ωB97M-V//ωB97X-D3(BJ) gives the gas-phase dissociation ZrCp2Cl → ZrCpCl + Cp (remark: not checked against measurements) a bond strength (BDE, 0 K) of 4.56 eV.
rev-vdW-DF2 predicts that SiF2I2 adsorbed on Si-terminated hexagonal MoSi2(10-11) has a length of the F–Si bond in the adsorbed state of 1.59 angstrom and a longest Si-I bond length in the adsorbate of 2.43 angstrom.